Computed values

r2SCAN+rVV10 predicts that adsorbed ZrBr4 on alpha-cristobalite SiO2(101), 4.9 single SiOH/nm² (adsorbed as the whole molecule, 0.61 per square nanometre) (remark: this method missed its lab check) has an adsorption energy (negative if bound) of -1.10 eV.